FrNiPdF5 [Imma] was studied in r2SCAN+U, where its net moment equals 0.0 μB per atom.
Within r2SCAN+rVV10, Cs1 Na1 S3 Si1 [#2] is found to have an energy of formation of -1.3 eV per atom.